Calculated properties

compound  symmetry  case  functional  remark  result
HfTi$_2$SiO$_8$  Cmmm  -  DFT (PBEsol)  -  median optical transition energy 6.349 eV
Fr$_2$Na$_3$I$_5$  C2/m  (010) surface, slab thickness = 4.9 Å  HSE03  -  CBM depth below vacuum 1.52 eV
Y$_3$Cu$_2$Ag  P4/mmm  -  DFT (PBEsol)  -  elastic modulus C$_{33}$ 118.2 GPa; elastic modulus C$_{44}$ 38.47 GPa; Poisson's ratio (Hill) 0.307; aggregate compressional wave velocity V$_P$ 4.314 km s⁻¹; v$_t$ (polycrystal) 2.275 km s⁻¹; elastic Debye temperature θ$_D$ 274.3 K
Hf$_2$PtNiSi$_2$  R3m  (11$\bar{2}$0) surface, slab thickness = 10.4 Å  TASK  -  CBM depth below vacuum 3.52 eV
TaRu$_2$In  Fm$\bar{3}$m  (110) surface, slab thickness = 4.5 Å  WC  doubtful  mean density of states in a window of roughly ±0.2 eV centred on E$_F$ 1.019 states/eV per atom
Cd$_3$AsCl$_2$Br  Pm  S$_{Cl}$ (2-fold site), 1/8 substitution  DFT-LDA  doubtful  cell spin magnetic moment 0.000 μB; largest on-site spin moment 0.000 μB
Pb$_2$SeTe  C2/m  (010) surface, slab thickness = 4.4 Å  DFT (PBEsol)  -  CBM depth below vacuum 3.51 eV
La$_2$Rh  R$\bar{3}$m  (11$\bar{2}$0) surface, slab thickness = 6.4 Å  r2SCAN meta-GGA  -  mean density of states in a window of roughly ±0.2 eV centred on E$_F$ 1.099 states/eV per atom